Calculated properties

With r²SCAN, we obtain for a Zn atom (bonded to 4 O; 2.47 Å from the defect) (the higher in coupling of 2 such) at interstitial H (charge -1; as a hydroxyl; nearest metals Zn at 2.4 Å, Zn at 2.5 Å, Zn at 2.5 Å, Zn at 2.6 Å and In at 3.0 Å) in amorphous In-Zn oxide (In:Zn = 2:1) (remark: such values missed their lab check; a learned potential made the glass; it may ionize in a larger cell; metals trap two of the electrons, and in HSE06 such forms are almost never as stable as charge +1) an electric quadrupole interaction constant C_Q(⁶⁷Zn) of 16.1 MHz and an EFG tensor asymmetry of 0.42. With HSE06 on r2SCAN geometries, we obtain for a Zn atom (bonded to 4 O; 3.98 Å from the defect) at interstitial H (charge -1; as H on metal; nearest metals Zn at 1.7 Å, Zn at 1.7 Å, Zn at 2.8 Å, Zn at 3.1 Å and Ga at 3.2 Å) in amorphous Ga-Zn-O with Ga:Zn = 1:1 (remark: such values missed their lab check; a learned potential made the glass; usually not the lowest form at this charge; the sign means little, as η is near 1) an electric quadrupole interaction constant C_Q(⁶⁷Zn) of 18.2 MHz. Calculations on a Zn atom (bonded to 4 O; 2.89 Å from the defect) at an O vacancy (charge 0; the missing O was bonded to 1 In and 2 Ga; nearest metals Ga at 1.5 Å, Ga at 1.6 Å, In at 2.3 Å, Zn at 2.9 Å and Zn at 2.9 Å) in a-InGaZnO (In:Ga:Zn = 1:2:1) with r²SCAN (remark: such values missed their lab check; a learned potential made the glass) yield an electric quadrupole interaction constant C_Q(⁶⁷Zn) of 16.8 MHz and an EFG tensor asymmetry of 0.20. With r²SCAN, we obtain for a Zn atom (bonded to 4 O; 3.95 Å from the defect) at interstitial H (charge +1; as a hydroxyl; nearest metals Zn at 2.4 Å, Ga at 2.5 Å, Zn at 2.6 Å, Zn at 2.6 Å and Zn at 2.8 Å) in amorphous Ga-Zn-O with Ga:Zn = 1:5 (remark: such values missed their lab check; a learned potential made the glass; includes a lasting rearrangement of the glass) an electric quadrupole interaction constant C_Q(⁶⁷Zn) of 28.9 MHz and an EFG tensor asymmetry of 0.40.